At the r²SCAN+rVV10 level, the reaction N-SiH(NMe2)2* + N → N-SiH(NMe2)(NMeCH2)* + NH (hydrogen abstraction by a radical; following N-H* + SiH(NMe2)3 → N-SiH(NMe2)2* + HNMe2; the grafted Si is bonded to one NH of the surface) on β-Si3N4(0001) slab with 6.0 NH2 and 6.0 NH surface sites per nm² (calculated in a cell of 1.50 square nanometers) shows a zero-point correction to the activation barrier (from the adsorbed state) of -0.17 eV, a zero-point correction to the transition-state energy (relative to the separated reactants) of -0.15 eV and a zero-point correction to the reaction energy (from the separated reactants to the separated products) of -0.18 eV.

According to r²SCAN+rVV10, the reaction InMe3 → InMe2* + Me* (dissociative adsorption) on clean TiN(100) (cell cross-section 1.16 nm² parallel to the surface) (remark: a structure isn't fully relaxed) has a zero-point correction to the activation barrier (from the adsorbed state) of -0.03 eV and a zero-point correction to the transition-state energy (relative to the separated reactants) of -0.02 eV.

At the r²SCAN+rVV10 level, the reaction GeCl4(g) → GeCl3* + Cl* (dissociative adsorption) at neighbouring atoms of two dimers in one row (bare Si and bare Si) on hydrogen-passivated (2×1) reconstruction of the silicon (001) surface, outside the reaction site (cell cross-section 2.36 nm² parallel to the surface) shows a zero-point correction to the activation barrier (from the adsorbed state) of -0.01 eV, a zero-point correction to the transition-state energy (relative to the separated reactants) of 0.00 eV, a zero-point correction to the adsorption energy before reaction of 0.01 eV and a zero-point correction to the reaction energy (from the separated reactants to the product) of 0.03 eV.

At the r²SCAN+rVV10 level, the reaction O-H* + SnBr4 → O-SnBr3* + HBr (first ligand exchange) on α-cristobalite SiO2(101) surface with 4.9 single silanol groups/nm² (calculated in a cell of 1.63 square nanometers) shows a zero-point correction to the activation barrier (from the adsorbed state) of -0.07 eV, a zero-point correction to the transition-state energy (relative to the separated reactants) of -0.05 eV, a zero-point correction to the adsorption energy before reaction of 0.03 eV and a zero-point correction to the reaction energy (from the separated reactants to the separated products) of -0.13 eV.

At the r²SCAN+rVV10 level, the ligand transfer O* + Hacnac → O-H* + acnac* (acnac = 4-iminopent-2-en-2-olate), which hands acnac to a top Ti atom (originally bonded to 5 O) on clean rutile TiO2(110) surface (simulation cell with a 1.15 nm² cross-section parallel to the surface) (remark: sensitive to the slab's thickness) shows a zero-point correction to the activation barrier (from the adsorbed state) of -0.14 eV, a zero-point correction to the transition-state energy (relative to the separated reactants) of -0.10 eV, a zero-point correction to the adsorption energy before reaction of 0.04 eV and a zero-point correction to the reaction energy (from the separated reactants to the product) of 0.00 eV.

According to r²SCAN+rVV10, the reaction Fe(CO)5 → Fe(CO)4* + CO (neutral ligand's displacement) on hydroxylated monoclinic HfO2(-111), with 2.3 terminal OH and 2.3 bridging OH per nm² (1.31 nm² cell) has a zero-point correction to the activation barrier (from the adsorbed state) of -0.07 eV, a zero-point correction to the transition-state energy (relative to the separated reactants) of -0.03 eV, a zero-point correction to the adsorption energy before reaction of 0.03 eV and a zero-point correction to the reaction energy (from the separated reactants to the separated products) of -0.08 eV.

According to r²SCAN+rVV10, the reaction InMe3 → InMe2* + Me* (dissociative adsorption) on bare wz-ZnO(10-10) surface (cell cross-section 1.34 nm² parallel to the surface) has a zero-point correction to the activation barrier (from the adsorbed state) of -0.03 eV, a zero-point correction to the transition-state energy (relative to the separated reactants) of -0.02 eV, a zero-point correction to the adsorption energy before reaction of 0.01 eV and a zero-point correction to the reaction energy (from the separated reactants to the product) of -0.01 eV.

According to r²SCAN+rVV10, the ligand transfer F* + CCl4 → Cl* + CFCl3, which hands Cl to a top Al atom (originally bonded to 4 F and 2 O) on glassy AlOF (simulation cell with a 1.39 nm² cross-section parallel to the surface) (remark: one site of one small amorphous model; the starting site has a lower form) has a zero-point correction to the activation barrier (from the adsorbed state) of -0.01 eV, a zero-point correction to the transition-state energy (relative to the separated reactants) of 0.01 eV, a zero-point correction to the adsorption energy before reaction of 0.02 eV and a zero-point correction to the reaction energy (from the separated reactants to the separated products) of 0.01 eV.

At the r²SCAN+rVV10 level, the reaction WCl5 → WCl4* + Cl* (dissociative adsorption) on clean Pd(111) (cell cross-section 1.05 nm² parallel to the surface) (remark: its electronic state is in doubt; r2SCAN+rVV10's magnetism here may be an artefact) shows a zero-point correction to the activation barrier (from the adsorbed state) of -0.01 eV, a zero-point correction to the transition-state energy (relative to the separated reactants) of 0.00 eV, a zero-point correction to the adsorption energy before reaction of 0.01 eV and a zero-point correction to the reaction energy (from the separated reactants to the product) of 0.00 eV.

According to r²SCAN+rVV10, the reaction N-H* + InMe3 → N-InMe2* + CH4 (first ligand exchange) on NH2/H-terminated GaN(10-10) (one NH2 per surface Ga, one H per surface N) (calculated in a cell of 0.99 square nanometers) has a zero-point correction to the activation barrier (from the adsorbed state) of -0.18 eV, a zero-point correction to the transition-state energy (relative to the separated reactants) of -0.13 eV, a zero-point correction to the adsorption energy before reaction of 0.05 eV and a zero-point correction to the reaction energy (from the separated reactants to the separated products) of -0.02 eV.

According to r²SCAN+rVV10, the reaction O-H* + Cu(acac)2 → O-Cu(acac)* + Hacac (first ligand exchange) on hydroxylated α-Al2O3(0001) with 15.3 bridging OH/nm² (cell cross-section 1.37 nm² parallel to the surface) (remark: the saddle may be that of another motion) has a zero-point correction to the activation barrier (from the adsorbed state) of -0.03 eV and a zero-point correction to the transition-state energy (relative to the separated reactants) of -0.03 eV.

According to r²SCAN+rVV10, the etch step *GaF2 + F2(g) → *GaF2-F + F (on 1 P), where F is shared with Ga (F2 splitting its F-F bond; once the site has reacted with 2 F2) on clean GaP(110) surface (computational cell spanning 1.25 nm² in the surface plane) (remark: the molecule first splits at other atoms; the saddle covers only a later part of the step) has a zero-point correction to the activation barrier (from the start of the path) of -0.01 eV and a zero-point correction to the transition-state energy (relative to the separated reactants) of 0.04 eV.

According to r²SCAN+rVV10, the reaction CH3* + H* → CH4(g) (recombinative desorption) at the two atoms of one dimer (Ge-CH3 and Sn-H) on chlorine-passivated (2×1) reconstruction of the germanium (001) surface, outside the reaction site (cell cross-section 2.56 nm² parallel to the surface) (remark: the surface rearranged as it relaxed) has a zero-point correction to the activation barrier of -0.05 eV and a zero-point correction to the reaction energy (to the separated products) of 0.04 eV.

According to r²SCAN+rVV10, the reaction Ge2H6(g) → Ge2H5* + H* (dissociative adsorption) at neighbouring atoms of two dimers in one row (bare Ge and bare Ge) on clean Si(001)-2×1 (2.36 nm² cell) has a zero-point correction to the activation barrier (from the adsorbed state) of -0.03 eV and a zero-point correction to the adsorption energy before reaction of -0.02 eV.

According to r²SCAN+rVV10, the reaction CoCp(CO)2 → Co(C5H5)(CO)* + CO* (dissociative adsorption) on clean Ti(0001) (cell cross-section 1.19 nm² parallel to the surface) (remark: may bind too weakly, as it quenches the slab's magnetism in r2SCAN+rVV10; r2SCAN+rVV10's magnetism here may be an artefact) has a zero-point correction to the activation barrier (from the adsorbed state) of -0.05 eV and a zero-point correction to the adsorption energy before reaction of -0.04 eV.

At the r²SCAN+rVV10 level, the ligand transfer F* + Hacac → acac* + HF, which hands acac to a top Ba atom (originally bonded to 7 F) on BaF2 (111) surface (simulation cell with a 1.48 nm² cross-section parallel to the surface) shows a zero-point correction to the activation barrier (from the adsorbed state) of -0.06 eV, a zero-point correction to the transition-state energy (relative to the separated reactants) of -0.01 eV, a zero-point correction to the adsorption energy before reaction of 0.05 eV and a zero-point correction to the reaction energy (from the separated reactants to the separated products) of -0.06 eV.

At the r²SCAN+rVV10 level, the reaction O-H* + O-Y(C5H5)2* → (O)2Y(C5H5)* + CpH (later ligand exchange; following O-H* + YCp3 → O-Y(C5H5)2* + CpH; the grafted Y is bonded to one O and one OH of the surface) on hydroxylated bixbyite Y2O3(111) with 3.1×10¹⁴ cm⁻² bridging OH groups (cell cross-section 1.94 nm² parallel to the surface) shows a zero-point correction to the activation barrier of -0.08 eV and a zero-point correction to the reaction energy (to the separated products) of -0.04 eV.

At the r²SCAN+rVV10 level, the reaction AlMe3 → AlMe2* + Me* (dissociative adsorption) on clean Ag(111) (cell cross-section 1.15 nm² parallel to the surface) shows a zero-point correction to the activation barrier (from the adsorbed state) of -0.01 eV, a zero-point correction to the transition-state energy (relative to the separated reactants) of 0.00 eV, a zero-point correction to the adsorption energy before reaction of 0.01 eV and a zero-point correction to the reaction energy (from the separated reactants to the product) of 0.00 eV.

According to r²SCAN+rVV10, the etch step (*As)2(*AsH)GaBr → the surface without it + GaBr(g) (GaBr leaving; once the site has reacted with 1 HBr) on bare GaAs(110) (1.35 nm² cell) (remark: a structure isn't fully relaxed; it's only for a move to another site; the saddle may be that of another motion) has a zero-point correction to the activation barrier of -0.05 eV.

According to r²SCAN+rVV10, the ligand transfer F* + Si(CH3)4 → CH3* + SiF(CH3)3, which hands CH3 to the added Zr atom (originally bonded to 6 F) on β-ZrF4(100) decorated with a single ZrF4 unit (simulation cell with a 1.54 nm² cross-section parallel to the surface) has a zero-point correction to the activation barrier (from the adsorbed state) of -0.01 eV, a zero-point correction to the transition-state energy (relative to the separated reactants) of 0.00 eV, a zero-point correction to the adsorption energy before reaction of 0 eV and a zero-point correction to the reaction energy (from the separated reactants to the separated products) of -0.04 eV.

According to r²SCAN+rVV10, the etch step (*Ge)2(*GeH)Ge(SH) + HF(g) + H2O(g) → (*Ge)2(*GeH)GeF + H2O(g) + H2S(g) (HF replacing SH, with H2O as the proton's relay) on SH/H-terminated Ge(100)-(2×1), one SH and one H per dimer, with the SH groups all on one side of the row (the site Ge atom begins bonded to S at 2.26 Å and to Ge at 2.45, 2.46, 2.50 Å, 1.28 nm² lateral cell) has a zero-point correction to the activation barrier (from the adsorbed state) of -0.10 eV, a zero-point correction to the transition-state energy (relative to the separated reactants) of 0.07 eV, a zero-point correction to the co-adsorption energy of both molecules before reaction of 0.17 eV and a zero-point correction to the reaction energy (from the separated reactants to the separated products) of -0.05 eV.

According to r²SCAN+rVV10, the etch step CH3Cl(g) → CH3 (on 3 W) + Cl (on 3 W) (CH3Cl breaking its C-Cl bond) on clean WC(0001), W-terminated (simulation cell with a 0.88 nm² cross-section parallel to the surface) has a zero-point correction to the activation barrier (from the adsorbed state) of -0.08 eV, a zero-point correction to the transition-state energy (relative to the separated reactants) of -0.05 eV, a zero-point correction to the adsorption energy before reaction of 0.03 eV and a zero-point correction to the reaction energy (from the separated reactants to the product) of -0.05 eV.

According to r²SCAN+rVV10, the reaction O-InMe2* + OH → O-InMe(OH)* + Me (ligand's substitution by a radical; following O-H* + InMe3 → O-InMe2* + CH4; the grafted In is bonded to one O and one OH of the surface) on hydroxylated bixbyite In2O3(111) with 3.4×10¹⁴ cm⁻² bridging OH groups (cell cross-section 1.78 nm² parallel to the surface) (remark: the surface has already gained unpaired spins) has a zero-point correction to the activation barrier (from the adsorbed state) of 0.00 eV and a zero-point correction to the adsorption energy before reaction of 0.05 eV.

According to r²SCAN+rVV10, the reaction GeH4(g) → GeH3* + H* (dissociative adsorption; GeH3 goes to the Al atom and H to the N atom) at two top atoms that face each other across a trough (bare Al and bare N) on clean AlN(10-10) (1.23 nm² cell) has a zero-point correction to the activation barrier (from the adsorbed state) of -0.10 eV, a zero-point correction to the transition-state energy (relative to the separated reactants) of -0.05 eV, a zero-point correction to the adsorption energy before reaction of 0.04 eV and a zero-point correction to the reaction energy (from the separated reactants to the product) of 0.11 eV.

According to r²SCAN+rVV10, the reaction CH3* + H* → CH4(g) (recombinative desorption) at two bonded surface atoms (In-CH3 and N-H) on otherwise uncovered (10-10) surface of GaN (cell cross-section 1.32 nm² parallel to the surface) has a zero-point correction to the activation barrier of -0.15 eV and a zero-point correction to the reaction energy (to the separated products) of -0.07 eV.

According to r²SCAN+rVV10, the ligand transfer F* + Sn(acac)2 → acac* + SnF(acac), which hands acac to the added Hf atom (originally bonded to 6 F) on HfF4(100) plus one HfF4 unit (simulation cell with a 1.52 nm² cross-section parallel to the surface) has a zero-point correction to the activation barrier (from the adsorbed state) of -0.01 eV, a zero-point correction to the transition-state energy (relative to the separated reactants) of 0.01 eV, a zero-point correction to the adsorption energy before reaction of 0.01 eV and a zero-point correction to the reaction energy (from the separated reactants to the separated products) of 0.01 eV.

According to r²SCAN+rVV10, the reaction N-H* + Ta(NtBu)(NEtMe)3 → N-Ta(NtBu)(NEtMe)2* + HNEtMe (first ligand exchange) on θ-TaN(0001), with a full layer of NH in the places of the next N (cell cross-section 0.89 nm² parallel to the surface) (remark: crowded by its periodic images; its electronic state is in doubt) has a zero-point correction to the activation barrier (from the adsorbed state) of -0.15 eV and a zero-point correction to the transition-state energy (relative to the separated reactants) of -0.14 eV.

According to r²SCAN+rVV10, the ligand transfer F* + SiCl2(CH3)2 → Cl* + SiFCl(CH3)2, which hands Cl to a top Hf atom (originally bonded to 6 F) on glassy HfOF2 (simulation cell with a 1.39 nm² cross-section parallel to the surface) (remark: one site of one small amorphous model) has a zero-point correction to the activation barrier (from the adsorbed state) of 0.00 eV, a zero-point correction to the transition-state energy (relative to the separated reactants) of 0.03 eV, a zero-point correction to the adsorption energy before reaction of 0.03 eV and a zero-point correction to the reaction energy (from the separated reactants to the separated products) of 0.00 eV.

At the r²SCAN+rVV10 level, the reaction Ga (adatom) + Si (top layer) → Ga (top layer) + Si (adatom) (an adatom's exchange into the top layer) on clean Si(001)-(2×1) surface, εxx = εyy = −1.5% (cell cross-section 2.29 nm² parallel to the surface) shows a zero-point correction to the activation barrier of -0.03 eV and a zero-point correction to the reaction energy of 0.00 eV.

According to r²SCAN+rVV10, the reaction Ga(C2H5)3(g) → Ga(C2H5)2* + C2H5* (dissociative adsorption; Ga(C2H5)2 goes to the N atom and C2H5 to the In atom) at two bonded surface atoms (bare In and bare N) on clean InN(10-10) surface (cell cross-section 1.61 nm² parallel to the surface) has a zero-point correction to the activation barrier (from the adsorbed state) of 0.00 eV, a zero-point correction to the transition-state energy (relative to the separated reactants) of -0.03 eV, a zero-point correction to the adsorption energy before reaction of -0.03 eV and a zero-point correction to the reaction energy (from the separated reactants to the product) of 0.01 eV.

According to r²SCAN+rVV10, the reaction B2H6 → H* + B2H5* (dissociative adsorption) on clean Al(111) (cell cross-section 1.10 nm² parallel to the surface) has a zero-point correction to the activation barrier (from the adsorbed state) of -0.18 eV, a zero-point correction to the transition-state energy (relative to the separated reactants) of -0.16 eV, a zero-point correction to the adsorption energy before reaction of 0.02 eV and a zero-point correction to the reaction energy (from the separated reactants to the product) of -0.10 eV.